Simulation summary

rev-vdW-DF2 on r2SCAN+rVV10 geometries gives one P atom on unsupported pristine monolayer MoS<sub>2</sub> in the 1H phase (where it lands) a net magnetic moment of 1 Bohr magnetons.
DFT-HSE06 gives Si on As's site with added H near the interface of Al2O3 on As-terminated In0.5Ga0.5As(001) (3.8 Å into the In0.5Ga0.5As from interface 1, the upper As-terminated (001) face of In0.5Ga0.5As against Al2O3) (remark: one site in one model; the passivant doesn't stay bonded at the defect; its depth differs with its charge) a total spin magnetic moment (q = -2) of 0.00 Bohr magnetons.
DFT-HSE06 predicts that In-for-As substitution near the interface of HfO<sub>2</sub> with In-terminated InAs(001) (1.1 Å into the InAs from interface 2, the lower cation-terminated (001) face of InAs against HfO2, at a site bonded to 4 In) (remark: one site in one model) has a total spin magnetic moment (q = +2) of 0.00 Bohr magnetons, a minimum bond length at the In atom (In–O bond), charge state +2 of 2.113 Å and an intrinsic atomic orbital (IAO) partial charge of In in charge state +2 of 0.50 e.
DFT-HSE06 gives C on O's site with added H near the interface of amorphous Al2O3 on bixbyite In2O3(001) (6.2 Å into the bixbyite In2O3 from interface 1) (remark: one site in one model; the passivant doesn't stay bonded at the defect; its depth differs with its charge) a total spin magnetic moment (q = +5) of 0.00 Bohr magnetons.
DFT-HSE06 gives an N vacancy near the interface of SiO2 on the polar faces of GaN (3.2 Å into the GaN from interface 2, the N face, (000-1), of GaN against SiO2, at a site bonded to 4 Ga) (remark: one site in one model) a total spin magnetic moment (q = 0) of 1 Bohr magnetons, a shortest Ga···Ga separation across the vacancy, charge state 0 of 2.97 Å and a Hirshfeld spin on the main spin-bearing atom, Ga, q = 0 of 0.27 Bohr magnetons.
DFT-HSE06 predicts that Mg_Ga-H complex near the a-HfO<sub>2</sub>/a-InGaZnO<sub>4</sub> interface (3.1 Å into the amorphous InGaZnO4 from interface 1) (remark: one site in one model; its depth differs with its charge) has a total spin magnetic moment (q = +2) of 0.00 Bohr magnetons.
DFT-HSE06 gives a Ga DB (3 N back-bonds) with Zn on the Ga site, Si<sub>3</sub>N<sub>4</sub> on polar GaN, near-interface (0.6 Å into the GaN from interface 1, the Ga face, (0001), of GaN against Si3N4) (remark: one site in one model) a total spin magnetic moment (q = 0) of 0.00 Bohr magnetons, a minimum bond length at the Zn atom (Zn–N bond), charge state 0 of 1.942 Å and an intrinsic atomic orbital (IAO) partial charge of Zn in charge state 0 of 1.45 e.
DFT-HSE06 gives a Ga vacancy near the interface of Si<sub>3</sub>N<sub>4</sub> on the polar faces of Al<sub>0.25</sub>Ga<sub>0.75</sub>N (0.7 Å into the Al0.25Ga0.75N from interface 1, the metal face, (0001), of Al0.25Ga0.75N against Si3N4, at a site bonded to 4 N) (remark: one site in one model) a total spin magnetic moment (q = +2) of 1 Bohr magnetons, a shortest N···N separation across the vacancy, charge state +2 of 1.28 Å and a Hirshfeld spin on the main spin-bearing atom, N, q = +2 of 0.74 Bohr magnetons.